crystal; symmetry; case; functional; work function Φ [eV]
NbTa2C3 (001) surface; Immm; 4.7 Å film; PBE; 4.25